Relaxed structures from a DFT study of the step O-H* + Hf(MeCp)2Me(OMe) → O-Hf(MeCp)Me(OMe)* + MeCpH on α-cristobalite SiO2(101) with 4.9 single silanols per nm²

They can include metastable forms, forms that only their symmetry keeps from distorting, and reference structures, such as a clean host or a free molecule. Many lattices were held, and may come from another functional. Learned potentials proposed many of the starting structures, and made any amorphous part.

A slab (8 C, 28 H, 1 Hf, 65 O and 32 Si atoms), relaxed in r2SCAN+rVV10 with the first 40 atoms held:
134
Lattice="12.8567 0 0 -2.0524 12.6918 0 0 0 24" pbc="T T F"
H 7.08 2.814 4.75
H 3.353 5.987 4.75
H -0.375 9.16 4.75
H 8.755 12.333 4.75
H 1.73 0.184 5.224
H 10.859 3.357 5.224
H 7.132 6.53 5.224
H 3.405 9.703 5.224
O 5.86 1.102 6.082
Si 6.589 2.542 6.105
O 2.133 4.275 6.082
Si 2.862 5.715 6.105
O 11.262 7.448 6.082
Si -0.866 8.888 6.105
O 7.535 10.621 6.082
Si 8.264 12.061 6.105
O 9.267 0.518 6.524
O 5.539 3.691 6.524
O 1.812 6.864 6.524
O 10.941 10.037 6.524
Si 2.254 0.295 6.593
O 0 2.816 6.648
Si 11.383 3.467 6.593
O 9.129 5.989 6.648
Si 7.656 6.64 6.593
O 5.402 9.162 6.648
Si 3.929 9.813 6.593
O 1.675 12.335 6.648
O 2.383 1.84 7.04
O 11.512 5.013 7.04
O 7.785 8.186 7.04
O 4.058 11.358 7.04
Si 5.232 0.017 7.095
Si 1.505 3.19 7.095
Si 10.634 6.363 7.095
Si 6.907 9.536 7.095
O 7.806 2.577 7.164
O 4.078 5.75 7.164
O 0.351 8.923 7.164
O 9.481 12.096 7.164
Si 9.108 1.72 7.604
O 10.408 2.678 7.616
Si 5.379 4.893 7.603
O 6.681 5.849 7.616
Si 1.65 8.064 7.604
O 2.953 9.02 7.616
Si 10.776 11.237 7.602
O -0.773 12.188 7.617
O 5.225 0.633 8.592
O 1.527 3.843 8.566
O 10.667 7.011 8.57
O 6.944 10.184 8.569
O 8.935 1.151 9.107
O 5.201 4.325 9.107
O 1.461 7.474 9.098
O 10.535 10.666 9.093
O 0.12 2.14 9.983
Si 0.867 3.579 10.008
O 9.208 5.343 9.974
Si 9.994 6.76 10.008
O 5.455 8.536 9.963
Si 6.262 9.943 10.003
Si 4.588 0.418 10.064
O 1.733 11.704 10.081
O -0.18 4.766 10.345
O 8.967 7.961 10.341
O 5.258 11.162 10.33
O 3.603 1.649 10.42
Si 9.421 1.368 10.64
Si 5.68 4.554 10.638
Si 1.93 7.686 10.634
Si 11.052 10.843 10.618
O -0.344 10.185 10.771
O 10.893 0.762 10.894
O 7.149 3.938 10.902
O 3.41 7.087 10.885
O 9.531 2.936 11.015
O 5.807 6.127 10.996
O 2.04 9.247 11.014
O -1.659 12.402 11.019
Si 12.45 1.109 11.129
O 2.031 3.64 11.124
Si 8.699 4.313 11.124
O 11.151 6.774 11.14
Si 4.952 7.491 11.102
O 7.413 9.942 11.14
Si 1.173 10.61 11.147
O 5.78 0.436 11.164
Si 3.352 2.8 11.541
Si -0.391 5.895 11.489
Si 8.734 9.077 11.494
Si 5.056 12.269 11.499
O 8.365 0.594 11.59
O 4.632 3.795 11.605
O 0.888 6.882 11.583
O 10.007 10.069 11.591
O -0.164 1.807 12.583
O 8.935 5.01 12.583
O 5.181 8.197 12.562
O 1.296 11.188 12.632
H 0.751 1.795 12.907
H 9.848 4.975 12.906
O -0.747 5.179 12.911
H 6.092 8.166 12.892
O 8.378 8.338 12.904
H 4.976 10.559 12.916
O 4.843 11.516 12.927
O 2.97 2.19 12.985
H 8.714 7.441 13.024
H -0.372 4.303 13.067
H 3.624 1.671 13.512
H 6.106 1.996 13.592
H 3.549 9.094 14.098
O 4.716 0.697 14.387
H 1.484 0.374 14.501
C 5.88 1.483 14.534
Hf 1.784 11.652 14.467
H 6.736 0.853 14.796
C 3.085 9.599 14.936
H 1.075 8.646 15.022
H -0.936 11.474 15.167
C -0.205 12.292 15.189
H 5.728 2.235 15.314
C 1.785 9.355 15.43
H 4.643 11.06 15.588
C 3.663 10.625 15.73
H 1.828 0.027 16.198
C 1.559 10.233 16.519
C 2.726 11.014 16.719
H 0.649 10.305 17.099
H 5.743 0.091 17.462
C 2.924 12.066 17.762
H 2 12.616 17.96
H 3.245 11.617 18.707

A slab (8 C, 28 H, 1 Hf, 65 O and 32 Si atoms), relaxed in rev-vdW-DF2 with the first 40 atoms held:
134
Lattice="12.8567 0 0 -2.0524 12.6918 0 0 0 24" pbc="T T F"
H 7.08 2.814 4.75
H 3.353 5.987 4.75
H -0.375 9.16 4.75
H 8.755 12.333 4.75
H 1.73 0.184 5.224
H 10.859 3.357 5.224
H 7.132 6.53 5.224
H 3.405 9.703 5.224
O 5.86 1.102 6.082
Si 6.589 2.542 6.105
O 2.133 4.275 6.082
Si 2.862 5.715 6.105
O 11.262 7.448 6.082
Si -0.866 8.888 6.105
O 7.535 10.621 6.082
Si 8.264 12.061 6.105
O 9.267 0.518 6.524
O 5.539 3.691 6.524
O 1.812 6.864 6.524
O 10.941 10.037 6.524
Si 2.254 0.295 6.593
O 0 2.816 6.648
Si 11.383 3.467 6.593
O 9.129 5.989 6.648
Si 7.656 6.64 6.593
O 5.402 9.162 6.648
Si 3.929 9.813 6.593
O 1.675 12.335 6.648
O 2.383 1.84 7.04
O 11.512 5.013 7.04
O 7.785 8.186 7.04
O 4.058 11.358 7.04
Si 5.232 0.017 7.095
Si 1.505 3.19 7.095
Si 10.634 6.363 7.095
Si 6.907 9.536 7.095
O 7.806 2.577 7.164
O 4.078 5.75 7.164
O 0.351 8.923 7.164
O 9.481 12.096 7.164
Si 9.11 1.715 7.625
O 10.418 2.679 7.647
Si 5.38 4.889 7.626
O 6.691 5.85 7.647
Si 1.651 8.059 7.626
O 2.962 9.021 7.648
Si 10.776 11.233 7.624
O -0.763 12.188 7.649
O 5.225 0.635 8.609
O 1.532 3.855 8.576
O 10.671 7.023 8.581
O 6.949 10.193 8.58
O 8.925 1.137 9.138
O 5.187 4.311 9.138
O 1.449 7.459 9.129
O 10.512 10.655 9.123
O 0.131 2.118 9.996
Si 0.86 3.579 10.023
O 9.208 5.326 9.986
Si 9.984 6.763 10.023
O 5.454 8.521 9.981
Si 6.252 9.947 10.019
Si 4.581 0.417 10.091
O 1.732 11.686 10.117
O 8.933 7.961 10.35
O 5.225 11.166 10.336
O 3.572 1.649 10.439
O -0.217 4.76 10.352
Si 9.432 1.347 10.679
Si 5.689 4.532 10.679
Si 1.936 7.66 10.676
Si 11.054 10.816 10.655
O -0.341 10.123 10.78
O 10.908 0.712 10.925
O 7.16 3.885 10.931
O 3.42 7.035 10.919
O 5.85 6.113 11.047
O 9.576 2.923 11.065
Si 4.965 7.475 11.144
O 2.074 9.228 11.077
O -1.617 12.38 11.074
O 5.769 0.457 11.214
Si 12.469 1.091 11.168
O 2.021 3.672 11.158
Si 8.713 4.297 11.161
O 11.138 6.797 11.177
O 7.4 9.969 11.178
Si 1.171 10.584 11.192
Si -0.413 5.881 11.524
Si 8.712 9.068 11.532
Si 5.043 12.259 11.54
O 8.37 0.581 11.647
Si 3.333 2.798 11.583
O 0.888 6.857 11.641
O 4.637 3.78 11.668
O 10.008 10.048 11.652
O -0.152 1.816 12.626
O 8.938 5.017 12.626
O 5.184 8.2 12.612
O 1.248 11.168 12.692
H 0.776 1.81 12.95
O -0.796 5.141 12.945
H 6.108 8.166 12.943
O 8.324 8.305 12.939
H 4.958 10.512 12.936
O 2.919 2.178 13.03
H 9.863 4.981 12.953
H 8.653 7.391 13.044
O 4.83 11.48 12.968
H -0.442 4.24 13.077
H 3.571 1.647 13.571
H 6.033 2.033 13.793
H 3.442 9.025 14.158
O 4.632 0.669 14.488
Hf 1.702 11.611 14.549
H 1.356 0.301 14.588
C 5.8 1.448 14.7
H 6.662 0.799 14.924
C 2.988 9.539 15.006
H 0.957 8.605 15.119
H -1.025 11.391 15.286
C -0.303 12.228 15.283
H 5.639 2.148 15.538
C 1.686 9.311 15.519
H 4.583 10.987 15.638
C 3.59 10.564 15.794
H -0.307 12.67 16.294
C 1.484 10.197 16.615
C 2.669 10.966 16.8
H 0.579 10.276 17.214
H 5.745 0.018 17.558
C 2.897 12.009 17.852
H 1.984 12.591 18.055
H 3.205 11.541 18.804

A slab (8 C, 28 H, 1 Hf, 65 O and 32 Si atoms), relaxed in PBEsol with the first 40 atoms held:
134
Lattice="12.8567 0 0 -2.0524 12.6918 0 0 0 24" pbc="T T F"
H 7.08 2.814 4.75
H 3.353 5.987 4.75
H -0.375 9.16 4.75
H 8.755 12.333 4.75
H 1.73 0.184 5.224
H 10.859 3.357 5.224
H 7.132 6.53 5.224
H 3.405 9.703 5.224
O 5.86 1.102 6.082
Si 6.589 2.542 6.105
O 2.133 4.275 6.082
Si 2.862 5.715 6.105
O 11.262 7.448 6.082
Si -0.866 8.888 6.105
O 7.535 10.621 6.082
Si 8.264 12.061 6.105
O 9.267 0.518 6.524
O 5.539 3.691 6.524
O 1.812 6.864 6.524
O 10.941 10.037 6.524
Si 2.254 0.295 6.593
O 0 2.816 6.648
Si 11.383 3.467 6.593
O 9.129 5.989 6.648
Si 7.656 6.64 6.593
O 5.402 9.162 6.648
Si 3.929 9.813 6.593
O 1.675 12.335 6.648
O 2.383 1.84 7.04
O 11.512 5.013 7.04
O 7.785 8.186 7.04
O 4.058 11.358 7.04
Si 5.232 0.017 7.095
Si 1.505 3.19 7.095
Si 10.634 6.363 7.095
Si 6.907 9.536 7.095
O 7.806 2.577 7.164
O 4.078 5.75 7.164
O 0.351 8.923 7.164
O 9.481 12.096 7.164
Si 9.113 1.719 7.621
O 10.416 2.681 7.635
Si 5.381 4.892 7.622
O 6.689 5.85 7.635
Si 1.652 8.062 7.621
O 2.96 9.022 7.636
Si 10.777 11.235 7.619
O -0.765 12.187 7.637
O 5.213 0.608 8.615
O 1.532 3.85 8.571
O 10.677 7.016 8.577
O 6.942 10.179 8.582
O 8.952 1.17 9.144
O 5.204 4.339 9.144
O 1.463 7.482 9.13
O 10.518 10.681 9.124
O 0.14 2.12 9.997
Si 0.866 3.578 10.017
O 9.185 5.345 9.972
Si 9.982 6.764 10.012
O 5.418 8.545 9.991
Si 6.247 9.949 10.022
Si 4.588 0.417 10.106
O 1.714 11.707 10.177
O -0.211 4.756 10.336
O 8.948 7.973 10.325
O 5.251 11.187 10.338
O 3.603 1.666 10.441
Si 9.426 1.397 10.69
Si 5.669 4.573 10.691
Si 1.91 7.683 10.686
Si 11.025 10.842 10.664
O -0.371 10.164 10.812
O 10.902 0.796 10.983
O 7.141 3.956 10.983
O 3.393 7.085 10.968
O 9.535 2.968 11.085
O 2.029 3.68 11.14
O 5.803 6.149 11.063
O 2.018 9.243 11.101
O -1.666 12.397 11.102
O 5.783 0.454 11.212
Si 12.472 1.132 11.193
Si 8.697 4.351 11.174
O 11.132 6.785 11.163
Si 4.938 7.518 11.168
O 7.393 9.95 11.175
Si 1.136 10.605 11.234
Si -0.423 5.87 11.505
Si 8.707 9.056 11.517
Si 5.063 12.274 11.54
O 8.37 0.613 11.641
Si 3.334 2.809 11.576
O 0.866 6.854 11.628
O 9.981 10.057 11.644
O 4.622 3.805 11.669
O -0.086 1.872 12.628
O 8.972 5.101 12.613
O 5.195 8.247 12.623
O 1.214 11.156 12.745
H 0.867 1.895 12.891
O -0.819 5.118 12.912
H 9.916 5.064 12.896
H 6.137 8.218 12.911
O 8.325 8.264 12.905
H 4.973 10.531 12.928
O 2.89 2.19 13.01
H -0.493 4.2 13.012
H 8.617 7.33 12.957
O 4.878 11.504 12.97
H 3.514 1.629 13.572
H 5.777 2.249 13.98
H 3.5 9.159 14.245
O 4.489 0.716 14.503
H 1.225 0.213 14.614
Hf 1.62 11.632 14.594
C 5.621 1.51 14.788
H 6.527 0.882 14.859
C 3.018 9.666 15.085
H 1.043 8.622 15.219
C -0.391 12.175 15.325
H -1.078 11.309 15.358
C 1.732 9.376 15.603
H 5.479 2.058 15.737
H 4.528 11.212 15.677
C 3.559 10.737 15.849
H -0.407 12.642 16.326
C 1.482 10.27 16.679
C 2.621 11.104 16.849
H 0.571 10.313 17.278
H 5.567 0.243 17.559
C 2.791 12.169 17.882
H 1.837 12.672 18.112
H 3.171 11.739 18.827
